Computed values

r2SCAN meta-GGA predicts that rhombohedral La2C (R-3m) has a net magnetic moment μ of 0.00 Bohr magnetons per atom.

r2SCAN+rVV10 gives tetragonal ZnCa4O5 (I4) a volume per atom of 12.9 Å3/atom.

r2SCAN meta-GGA predicts that hexagonal MnNbGe (P-62m) has a mean E_vac for a set of vacancies of 1.56 eV.

r2SCAN meta-GGA predicts that a neutral N vacancy in MgZr5N6 (C2/m) (N-rich) has a formation enthalpy of 3.93 eV.

r2SCAN, against HSE06's band edges predicts that a Mg interstitial in barium tetragermanate-type BaSi4O9 (P321) has a donor ionisation energy (EC − ED) of 1.00 eV and an energy separation between the deepest defect level and the nearest band edge of 1.00 eV.

r2SCAN meta-GGA gives a (115)-oriented orthorhombic Fe4V surface (Fmmm) a WF of 4.83 eV.

r2SCAN+U predicts that the (310) surface of rutile SnO2 (P42/mnm) has an E_surf of 1.64 J m⁻².

r2SCAN meta-GGA predicts that a neutral O vacancy in Tl4Nb4O13 (Pmma) has a vacancy-induced Δμ_tot of 0.00 μ_B.

r2SCAN meta-GGA gives a (210)-oriented orthorhombic MoTiGe surface (Pnma) an E_surf of 1.92 J m⁻².

r2SCAN meta-GGA gives La2C2Se (C2/c) a modulus of elasticity in shear of 32 GPa and a Young's modulus of 83 GPa.

the study of doping limits (r2SCAN, against HSE06's band edges) gives orthorhombic IrPTe (Pbca) an n-type doping limit below the CBM of 0.00 eV, a lowest Fermi level attainable by p-type doping, referenced to the VBM of 0.27 eV and a minimum of the electron and hole doping limits of 0.00 eV.

r2SCAN meta-GGA predicts that triclinic RuHg7Cs8H8F48 (P1) has a volume per atom of 16.5 Å3/atom.

r2SCAN meta-GGA gives the (10-14) surface of ScTiN2 (R-3m) an E_surf of 1.41 J m⁻².

r2SCAN meta-GGA predicts that a (001)-oriented tetragonal La2O surface (P4/mmm) (remark: on the LaO side of (001), with the saddle 0.03 eV below the gas) has a dissociative adsorption barrier of gas-phase NH3 (r2SCAN) of 0.00 eV.

r2SCAN meta-GGA gives trigonal AlIn3Sr2 (P3m1) a volume per atom of 28.6 Å3/atom.

r2SCAN meta-GGA predicts that triclinic AuHf15C8N8 (P1) has a net magnetic moment μ of 0.00 Bohr magnetons per atom.